Calculated properties

| crystal | theory | result |
|---|---|---|
| I4/mmm BaO2(001) covered by R3m MoS2(0001) | r²SCAN+rVV10 with HSE06 band edges | valence band offset (MoS2 relative to BaO2) 0.145 eV; conduction band offset (MoS2 relative to BaO2) -2.30 eV |
| Fd-3m Ge(110) covered by P-4m2 InGaP2(112) [zincblende (110)], fit 2 | r²SCAN+rVV10 with HSE06 band edges | valence band offset (InGaP2 relative to Ge) -0.943 eV; conduction band offset (InGaP2 relative to Ge) 0.166 eV |